DFT results

At the RPBE-D3//r2SCAN+rVV10 level, AlCl3 adsorbed on β-Si3N4(0001) with 6.0 OH and 6.0 NH per nm² (coverage 0.67 per nm², intact) (remark: not checked against measurements; the surface is metastable, as it has a lower form; a bond of the surface opens) shows an adsorption energy (against half a free Al2Cl6 molecule) of -1.32 eV.

At the rev-vdW-DF2//r2SCAN+rVV10 level, AlMe2Cl adsorbed on hydroxylated rutile SnO2(110), with 4.7 terminal OH and 4.7 bridging OH per nm² (coverage 0.78 per nm², intact) (remark: not checked against measurements; depends on the slab's thickness; at best metastable, as a reacted form is lower in r2SCAN+rVV10; a bond of the surface opens) shows an adsorption energy (against half a free [AlMe2Cl]2 molecule) of -0.95 eV.

At the vdW-DF2 level, AlMe3 adsorbed on bare CoSi2(111), ending in a Si-Co-Si trilayer (molecularly adsorbed at 0.91 per nm²) (remark: not checked against measurements; at best metastable, as a reacted form is lower in r2SCAN+rVV10) shows an adsorption energy (against half a free Al2Me6 molecule) of 0.31 eV.

According to rev-vdW-DF2, atomic Si on the Rh(111) surface (1.8 Si atoms/nm², most stable site) (remark: this method missed its lab check on pure metals) has an adsorption energy (Si taken from solid Si, negative if exothermic) of -1.27 eV.

According to RPBE-D3(0) on r2SCAN+rVV10 geometries, one H2 molecule on free-standing pristine monolayer 1T-PtSe2 (remark: r2SCAN+rVV10 missed its lab check on the few such cases measured) has an adsorption energy (in its physisorption well, negative if bound) of -0.050 eV.

At the HSE06-D3//r2SCAN+rVV10 level, AlMe3 adsorbed on Si(100)-(2×1), with one NH2 and one H on each dimer, and every NH2 on the same side of the row (molecularly adsorbed at 0.85 per nm²) (remark: not checked against measurements) shows an adsorption energy (against half a free Al2Me6 molecule) of -0.89 eV.

At the r2SCAN+rVV10 level, AlMe2Cl adsorbed on bare C54-TiSi2(001) (molecularly adsorbed at 0.64 per nm²) (remark: not checked against measurements; the thin slab distorts; the surface is metastable, as it has a lower form; at best metastable, as a reacted form is lower in r2SCAN+rVV10) shows an adsorption energy (against half a free [AlMe2Cl]2 molecule) of -1.48 eV.

At the rev-vdW-DF2//r2SCAN+rVV10 level, AlMe3 adsorbed on Si0.5Ge0.5(100)-(2×1), with one Cl on each dimer atom (molecularly adsorbed at 0.82 per nm²) (remark: not checked against measurements; one random arrangement of the alloy; at best metastable, as a reacted form is lower in r2SCAN+rVV10) shows an adsorption energy (against half a free Al2Me6 molecule) of 0.07 eV.

At the rev-vdW-DF2//r2SCAN+rVV10 level, AlMe3 adsorbed on chlorinated monoclinic HfO2(-111), with 2.3 terminal Cl and 6.9 bridging Cl per nm² (molecularly adsorbed at 0.76 per nm²) (remark: not checked against measurements) shows an adsorption energy (against half a free Al2Me6 molecule) of -0.09 eV.

According to r2SCAN+rVV10, AlCl3 adsorbate on non-crystalline SiO2 with an areal density of 4.1 Si-CH3 groups per nm² (molecularly adsorbed at 0.69 per nm²) (remark: not checked against measurements; one small patch, and a learned potential made the glass) has an adsorption energy (against half a free Al2Cl6 molecule) of -0.61 eV.

According to RPBE-D3//r2SCAN+rVV10, AlMe2Cl adsorbed on GaN(10-10), with one OH on each top Ga and one H on each top N (coverage 1.01 per nm², intact) (remark: not checked against measurements) has an adsorption energy (against half a free [AlMe2Cl]2 molecule) of -1.03 eV.

According to ωB97M-V//r2SCAN+rVV10, AlCl3 on an isolated monolayer of MoS2 (molecularly adsorbed at 0.72 per nm²) (remark: not checked against measurements) has an adsorption energy (against half a free Al2Cl6 molecule) of -0.11 eV.

According to RPBE//r2SCAN+rVV10, the reaction GaCH3(g) → GaCH3* (adsorption of a growth species) on H-passivated GaP(001) 2×2 surface (one H on each dimer, 1.18 nm² cell) (remark: not checked against measurements) has an adsorption energy (negative if bound) of -0.19 eV.

At the HSE06-D3(BJ)//r2SCAN+rVV10 level, the reaction InCH3(g) → InCH3* (adsorption of a growth species) on (111)B-oriented GaAs with a clean 2×2 surface (surface supercell of 1.66 nm²) (remark: not checked against measurements; a bond of the slab itself opens) shows an adsorption energy (negative if bound) of -2.00 eV.

According to rev-vdW-DF2//r2SCAN+rVV10, the reaction GaCH3(g) → GaCH3* (adsorption of a growth species) on H-passivated InP(001) with a 2×2 reconstruction (each dimer carrying one hydrogen atom, supercell area 1.39 nm²) (remark: not checked against measurements) has an adsorption energy (negative if bound) of -0.81 eV.

According to BEEF-vdW on rescaled rev-vdW-DF2 geometries, an adsorbed C atom on the Nb(110) surface (1.6 C atoms per nm², energetically preferred site) (remark: the same calculation in rev-vdW-DF2 missed its lab check on pure metals) has an adsorption energy (C taken from gaseous CH4 minus 2 H2, negative if exothermic) of 0.43 eV.

According to RPBE-D3(0) on r2SCAN+rVV10 geometries, NH3/porous h-BN (one molecule, free-standing monolayer, one six-atom ring removed, one H on each of the 6 pore-edge atoms) (remark: r2SCAN+rVV10 missed its lab check on the few such cases measured; the molecule can also react with the sheet) has an adsorption energy (in its physisorption well, negative if bound) of -0.231 eV.

According to BEEF-vdW on rescaled rev-vdW-DF2 geometries, an adsorbed P atom on the Cu(111) surface (2.0 P atoms per nm², energetically preferred site) (remark: the same calculation in rev-vdW-DF2 missed its lab check on pure metals) has an adsorption energy (P taken from gaseous PH3 minus 3/2 H2, negative if exothermic) of -0.19 eV.

According to HSE06-D3(BJ) on r2SCAN+rVV10 geometries, one Ne atom on free-standing graphene with a six-atom hole (one ring) whose 6 rim atoms each carry one H (remark: r2SCAN+rVV10 missed its lab check on the few such cases measured) has an adsorption energy (in its physisorption well, negative if bound) of -0.038 eV.

According to r2SCAN+rVV10 on rescaled rev-vdW-DF2 geometries, P_ad on RuAl(100) (Al termination) (1.4 P atoms per nm², energetically preferred site) (remark: the same calculation in rev-vdW-DF2 missed its lab check on pure metals) has an adsorption energy (P taken from gaseous PH3 minus 3/2 H2, negative if exothermic) of -1.39 eV.

According to rev-vdW-DF2 on r2SCAN+rVV10 geometries, a single N2 molecule on freestanding graphene with a pore formed by removing one six-carbon ring and substituting O for the 6 edge atoms (remark: r2SCAN+rVV10 missed its lab check on the few such cases measured) has an adsorption energy (in its physisorption well, negative if bound) of -0.131 eV.

At the ωB97M-V//r2SCAN+rVV10 level, BH3 adsorbate on a bare germanium (100) substrate, p(2×2) buckled-dimer surface (molecularly adsorbed at 0.78 per nm²) (remark: the same calculation in r2SCAN+rVV10 missed its lab check) shows an adsorption energy (against half a free B2H6 molecule) of -0.40 eV.

At the ωB97M-V//r2SCAN+rVV10 level, AlMe3 adsorbed on 4H-SiC(000-1), with one H on each top C atom (molecularly adsorbed at 1.02 per nm²) (remark: not checked against measurements) shows an adsorption energy (against half a free Al2Me6 molecule) of -0.05 eV.

According to RPBE//r2SCAN+rVV10, the reaction GaCl(g) → GaCl* (adsorption of a growth species) on adsorbate-free AlN(11-20) (simulation cell of area 1.07 nm²) (remark: not checked against measurements) has an adsorption energy (negative if bound) of -1.20 eV.

According to rev-vdW-DF2, N_ad on Al3Sc(111) (mixed Al/Sc termination) (1.1 N atoms per nm², energetically preferred site) (remark: this method missed its lab check on pure metals) has an adsorption energy (N taken from gaseous NH3 minus 3/2 H2, negative if exothermic) of -0.44 eV.

According to rev-vdW-DF2//r2SCAN+rVV10, AlMe3 adsorbed on hydroxylated bixbyite Y2O3(111), with 3.1 bridging OH per nm² (molecularly adsorbed at 0.52 per nm²) (remark: not checked against measurements) has an adsorption energy (against half a free Al2Me6 molecule) of -1.94 eV.

According to RPBE-D3//r2SCAN+rVV10, AlCl3 on the hydroxylated (0001) surface of hexagonal La2O3 carrying 10.0 OH groups per nm² (molecularly adsorbed at 0.83 per nm²) (remark: not checked against measurements; partly dissociated, with a bond stretched by over 18%; one of several forms of this termination; the surface is metastable, as it has a lower form; a bond of the surface opens) has an adsorption energy (against half a free Al2Cl6 molecule) of -2.77 eV.

At the rev-vdW-DF2//r2SCAN+rVV10 level, AlMe3 adsorbed on bare α-MoO3(010) (coverage 0.77 per nm², intact) (remark: not checked against measurements; the gap nearly closes, so it's sensitive to the cell and method; at best metastable, as a reacted form is lower in r2SCAN+rVV10) shows an adsorption energy (against half a free Al2Me6 molecule) of -0.35 eV.

According to rev-vdW-DF2, atomic Cl on the Pt(111) surface (2.1 Cl atoms/nm², most stable site) (remark: this method missed its lab check on pure metals) has an adsorption energy (Cl taken from gaseous HCl minus ½ H2, negative if exothermic) of -0.60 eV.

At the RPBE-D3//r2SCAN+rVV10 level, AlCl3 adsorbed on a free monolayer of WS2 (coverage 0.72 per nm², intact) (remark: not checked against measurements) shows an adsorption energy (against half a free Al2Cl6 molecule) of -0.23 eV.

According to BEEF-vdW on rescaled rev-vdW-DF2 geometries, H_ad on CoSi(100) (mixed Co/Si termination) (1.3 H atoms per nm², energetically preferred site) (remark: the same calculation in rev-vdW-DF2 missed its lab check on pure metals; the clean slab may be magnetic) has an adsorption energy (H taken from gaseous ½ H2, negative if exothermic) of -0.08 eV.

According to optB86b-vdW on rev-vdW-DF2 geometries, one Ne atom on free-standing pristine monolayer 1H-TaS2 (remark: r2SCAN+rVV10 missed its lab check on the few such cases measured) has an adsorption energy (in its physisorption well, negative if bound) of -0.063 eV and an energy relative to the free gas (in its well within the opening) of 5.33 eV.